Task: estimate the HSE06 defect energies in mass action result for a 4H-SiC crystal grown in hydrogen (10^−1 bar, 2200 °C, anion share 1) with Al incorporated at 10^20.45 cm⁻³ (remark: hydrogen from H2 or its compound with the anion, whichever gives it the lower chemical potential).
Answer: log10 of the holes per cm³ 19.65, log10 of the solubility per cm³ 20.30 and supersaturation 0.151 eV